Simulation summary

We ran hybrid DFT (HSE06) on adjacent S vacancies on opposite sides of the layer in free-standing monolayer 1T-HfS₂ (remark: a carrier spreads over the cell; such sites, shapes and spins missed their lab check) and found that its total spin magnetization for charge state +1 is 1 Bohr magnetons.